{"formula": "ordered ZrNI0.5Cl0.5", "sg": "Pmm2", "xc": "HSE06 with spin-orbit coupling", "calculated band gap [eV]": 2.17}